DFT results

At the r2SCAN meta-GGA level, RbIn(PO4)(OH) (space group P43212) shows a calculated lowest direct bandgap of 4.28 eV. According to GW (G₀W₀@r2SCAN), β-K$_2$CO$_3$ has a calculated lowest direct bandgap of 7.46 eV, a VBM quasiparticle weight Z of 0.80 and a Z$_{CBM}$ of 0.88. According to HSE06 hybrid DFT, InOAt (space group Pmmn) has a calculated lowest direct bandgap of 1.35 eV, a calculated electronic band gap E$_g$ with SOC included of 0.41 eV and a calculated direct band gap with SOC of 0.56 eV. At the HSE06 hybrid DFT level, BaVSe$_3$ (space group P2$_1$/m, No. 11) shows a calculated lowest direct bandgap of 1.18 eV. According to r2SCAN meta-GGA, Ce$_3$Si$_2$S$_8$Br (space group C2/c, No. 15) has a calculated lowest direct bandgap of 0.96 eV. Experimentally, Ce3Si2S8Br (C2/c) has a band gap of 2.82 eV (monoclinic). According to HSE06 hybrid DFT, Y4OsCl4 (space group C2/c) has a calculated lowest direct bandgap of 1.30 eV, a calculated electronic band gap E$_g$ with SOC included of 1.18 eV and a calculated direct band gap with SOC of 1.22 eV. At the HSE06 hybrid DFT level, C14H8Se2 (space group P21/c) shows a calculated lowest direct bandgap of 3.10 eV and a calculated electronic band gap E$_g$ with SOC included of 3.10 eV. According to HSE06 hybrid DFT, Hf$_2$Sb$_2$S$_7$ (space group Imm2, No. 44) has a calculated lowest direct bandgap of 1.77 eV, a calculated electronic band gap E$_g$ with SOC included of 1.74 eV and a calculated direct band gap with SOC of 1.77 eV. According to r2SCAN+rVV10, Na3Li2I3Br2 (space group I4/mmm) has a calculated lowest direct bandgap of 4.34 eV and a calculated electronic band gap E$_g$ with SOC included of 4.02 eV. According to HSE06 hybrid DFT, Yb$_2$Be$_2$NiSi$_2$O$_{10}$ (space group P2$_1$/c, No. 14) has a calculated lowest direct bandgap of 3.73 eV. According to HSE06 hybrid DFT, Cd$_2$OTe (space group I$\bar{4}$2d, No. 122) has a calculated lowest direct bandgap of 0.61 eV, a calculated electronic band gap E$_g$ with SOC included of 0.39 eV and a calculated direct band gap with SOC of 0.52 eV. According to HSE06 hybrid DFT, Sb$_2$AsSe$_2$ (space group C2/m, No. 12) has a calculated lowest direct bandgap of 0.52 eV, a calculated electronic band gap E$_g$ with SOC included of 0.29 eV and a calculated direct band gap with SOC of 0.47 eV.